Calculated properties

Task: estimate the WC result for Mn3Co2Ni7 [P2/m] (+1.6% biaxial strain in the (001) plane).
Answer: magnetization M 1.1 μB per atom

Q: What does PBE give for FeIr2NiC2 [P-62m, no. 189]?
A: The magnetization M is 0.5 μB per atom.